Computed values

According to ωB97X-D3(BJ), gaseous La(allyl)3 (name: tris(allyl)lanthanum) has a Hirshfeld atomic charge of La of 0.65 e and a Hirshfeld charge on each allyl ligand of -0.21 e. At the ωB97X-D3(BJ) level, gaseous La(OAc)3⁻ (doublet, anion of: tris(acetato)lanthanum) (remark: the ion is at best metastable) shows a Hirshfeld atomic charge of La of 0.32 e, a Hirshfeld charge on each acetato ligand of -0.45 e, a Hirshfeld N<sub>α</sub> − N<sub>β</sub> for the La atom of 0.91 and a Hirshfeld spin population on each acetato ligand of 0.03. According to ωB97X-D3(BJ), gaseous LaCl2(NEt2)⁺ (doublet, cation of: dichloro(diethylamido)lanthanum) has a Hirshfeld atomic charge of La of 0.96 e, a Hirshfeld net atomic charge on each chlorine of -0.26 e, a diethylamido (NEt2) Hirshfeld group charge of 0.56 e, a Hirshfeld N<sub>α</sub> − N<sub>β</sub> for the La atom of 0.03, an unpaired spin population on each chlorine from Hirshfeld analysis of 0.01 and a Hirshfeld spin population on the NEt2 ligand of 0.96.